First-principles data

1. C22H18CuN2O18Yb2 (P-1): r2SCAN+rVV10 volume 9.9 Å³ per atom
2. FeNi6Cu (P-6m2): r2SCAN formation energy -0.01 eV per atom